Computed values

FNaSrTe in P4/nmm, (001) slab
functional: r2SCAN+rVV10
semilocal ionisation energy: 3.92 eV
semilocal electron affinity: 1.05 eV

As2MgO6 in P-31m, (0001) slab
functional: r2SCAN+rVV10
semilocal ionisation energy: 6.67 eV
semilocal electron affinity: 2.60 eV

F2Ga4O5 in C2/m, (100) slab
functional: r2SCAN+rVV10
semilocal ionisation energy: 7.97 eV
semilocal electron affinity: 4.78 eV

Ag2F2MoNb2O8 in Aem2, (010) slab
functional: r2SCAN+rVV10
semilocal ionisation energy: 8.46 eV
semilocal electron affinity: 6.78 eV

Fe6HfSi3Ti2 in Immm, (132) slab
functional: r2SCAN+rVV10
semilocal ionisation energy: 4.45 eV
semilocal electron affinity: 3.69 eV

In2LiNa2S6Y in C2/m, (131) slab, against: water
functional: r2SCAN
semilocal ionisation energy: 5.72 eV
semilocal electron affinity: 3.19 eV

orthorhombic perovskite LaO3Sc, (100) slab
functional: r2SCAN+rVV10
semilocal ionisation energy: 6.28 eV
semilocal electron affinity: 1.77 eV

GeLiSSe in P-1, (100) slab, against: water
functional: r2SCAN+rVV10
semilocal ionisation energy: 5.27 eV
semilocal electron affinity: 3.41 eV